DFT results

Ba9SrTi10O30 (P4) was studied in r2SCANh (remark: of the electrons alone, at long wavelengths), where its refraction index equals 2.26 and its n_max − n_min equals 0.120.